Calculations on gaseous PhNMe2 (name: N,N-dimethylaniline) with binary-encounter-Bethe (BEB) theory on G0W0 levels//ωB97X-D3(BJ) (remark: this method missed its lab check) yield a peak electron-impact TICS of 22.9 Å². With DFT-r2SCAN, we obtain for an O atom (bonded to 1 In, 1 Ga and 2 Zn at 1.83 to 2.29 Å) in amorphous In-Ga-Zn-O (In:Ga:Zn = 3:2:1) (defect-free, melt-quenched sample 3) (remark: such values missed their lab check; a learned potential made the glass) a ¹⁷O quadrupole coupling constant (C_Q) of -2.65 MHz and an EFG asymmetry parameter η of 0.30. Calculations on cleavage on the (111) plane of BeTe (space group F-43m) (with a stepped cut in a cell of 8.01 × 8.01 Å at 60°) with PBEsol on rescaled r2SCAN geometries (remark: not checked against measurements; may depend on the slab's thickness) yield a work of cleavage into two relaxed surfaces with the energetically most favourable structure found at the r2SCAN level of 1.343 J m⁻². With rev-vdW-DF2, we obtain for the reaction Rh(acac)(cod)* → Rh(cyclo[CH2CH2CHCHCH2CHCHCH])(acac)* + H* on Rh(211) (acac: acetylacetonate, cod: 1,5-cyclooctadiene) (remark: this method missed its lab check) a forward barrier Ea,fwd, referenced to the adsorbed reactant of 0.40 eV and a transition-state level on the energy profile, with the gas-phase reactant as zero of -3.11 eV. Calculations on the reaction Al-O + H2 → Al-H + H-O of one molecule with one Al-O bond in amorphous HfAl2O5 (at one 1.79 Å bond picked as typical, with the attacked Al bonded to 4 O, and the leaving O to 1 Al and 2 Hf at angles of 120° and 128° to the bond) with r2SCAN on r2SCAN+rVV10 geometries (remark: the same calculation in r2SCAN+rVV10 missed its lab check on reaction energies; a learned potential made the glass; other bonds change too; the search is unsure in glasses with a metal; the attacked bond doesn't fully break) yield an energy change on reaction, starting from the free gas and the gas-free glass (negative when favoured) of 2.09 eV. With DFT-HSE06, we obtain for interstitial O near the Si(001)/HfO₂ interface (7.1 Å into the amorphous HfO2 from interface 2, the lower (001) face of Si against HfO2, bonded to 2 Hf + 1 O at charge 0, bonded to 3 Hf at charge -2, Fermi level at the VBM of Si, against O2 molecules) (remark: one site in one model; not checked against measurements) a defect formation energy in charge state 0 of 1.20 eV. With r2SCAN ΔSCF on r2SCAN+rVV10 geometries, we obtain for a surface Zn atom (bonded to 4 O; 1.3 Å below the adsorbate-free surface's top heavy atom) beside adsorbed atomic O on hydroxylated wurtzite ZnO(0001), with 5.6 bridging OH per nm² (coverage 0.92 per nm²) (remark: the slab has an unscreened polarization field; a bond of the surface opens) a ΔBE_final(Zn 2p3/2) vs. substrate peak of 0.22 eV. With DFT-r2SCAN, we obtain for an O atom (bonded to 3 Ga; 3.15 Å from the defect) at an O vacancy with one H 2.1 Å away (charge -1; as H on metal; the missing O was bonded to 2 In and 1 Ga; the metals nearest to the vacant site are Ga at 1.6 Å, In at 2.0 Å, In at 2.2 Å, In at 3.7 Å and Ga at 3.7 Å) in non-crystalline In-Ga oxide of metal composition In:Ga = 1:1 (remark: such values missed their lab check; a learned potential made the glass; it may ionize in a larger cell; metals trap two of the electrons, and in HSE06 such forms are almost never as stable as charge +1) a ¹⁷O quadrupole coupling constant (C_Q) of 5.76 MHz and an EFG asymmetry parameter η of 0.10. With HSE06 on r2SCAN geometries, we obtain for a Zn atom (bonded to 4 O; 3.92 Å from the defect) at an O vacancy holding one H (charge -1; as H on metal; the missing O was bonded to 1 Ga and 3 Zn; nearest metals Zn at 1.8 Å, Zn at 1.9 Å, Ga at 2.3 Å, Zn at 2.4 Å and Zn at 3.3 Å) in amorphous Ga-Zn oxide (Ga:Zn = 1:2) (remark: such values missed their lab check; a learned potential made the glass; metals trap two of the electrons, and in HSE06 such forms are almost never as stable as charge +1; includes a lasting rearrangement of the glass) a C_Q(⁶⁷Zn) of -30.5 MHz. Calculations on the etch step (*Ge)SiH2F + HF(g) → *GeH + SiH2F2(g) (HF breaking the last Si-Ge back bond) on H-covered Ge(111) with one adatom bound to each topmost Ge (1.25 nm² slab model) with rev-vdW-DF2//r2SCAN+rVV10 (remark: not checked against measurements) yield a reactant adsorption energy (negative if bound) of -0.27 eV, an overall reaction energy (isolated reactants to isolated products) of -1.03 eV, a final-state energy relative to the separated reactants (products still adsorbed) of -1.15 eV and an E_des of the gaseous product of 0.11 eV. Calculations on the gas-phase oxidative addition Ir(MeCp) + HBr → IrH(MeCp)Br with ωB97M-V//ωB97X-D3(BJ) (remark: this method missed its lab check on transition metals' reaction enthalpies; strong spin-orbit coupling is left out) yield a ΔrH(298 K) of -362.3 kJ mol⁻¹, a Gibbs free energy change for the reaction at 100 °C and 1 bar of -302.0 kJ mol⁻¹, a Gibbs free energy change for the reaction at 200 °C and 1 bar of -285.4 kJ mol⁻¹, a Gibbs free energy change for the reaction at 300 °C and 1 bar of -268.8 kJ mol⁻¹ and a Gibbs free energy change for the reaction at 400 °C and 1 bar of -252.2 kJ mol⁻¹. Calculations on the band of the symmetric C-H stretch of CH2 bonded to C and Ir (one mode per cell) at the reacting site after the step Pt(MeCp)Me3 → C9H15Pt* + H* (Pt(MeCp)Me3 dissociates at a C-H bond of the ring's methyl) on Ir(111), with a quarter layer of O in fcc hollows (2×2) (1.0 nm² cell) with DFT-PBEsol (remark: the product may have lower forms) yield a ⟨d⟩ of the stretching bonds of 1.102 Å.